First-principles data

formula	case	method	result
substitutional Cu on Si sites at the (110) twin boundary of MnP-type NiSi	energetically preferred site, 0.68 nm² of boundary area per solute atom	DFT-r2SCAN	distance between the copper solute and its closest silicon neighbor 2.37 Å; distance between the copper solute and its closest nickel neighbor 2.44 Å; Bader charge of solute Cu 0.00 e; atomic volume of the Cu solute (Voronoi) 12.2 Å³
Cu substitution for Si at the (114)[1-10] symmetric tilt GB in C11b-type WSi2	energetically preferred site, 0.82 nm² of boundary area per solute atom	DFT-r2SCAN	distance between the copper solute and its closest silicon neighbor 2.24 Å; distance between the copper solute and its closest tungsten neighbor 2.62 Å; Bader charge of solute Cu -0.39 e; atomic volume of the Cu solute (Voronoi) 13.1 Å³
Cu substituting for Si at the Σ7 (321)[-111] symmetric tilt grain boundary in diamond-cubic Si	most stable site, charge 0, one solute atom per 1.66 nm²	DFT-r2SCAN	distance between the copper solute and its closest silicon neighbor 2.26 Å; Bader charge of solute Cu -0.37 e; m_Hirshfeld of the Cu solute 0.13 μ_B; atomic volume of the Cu solute (Voronoi) 18.2 Å³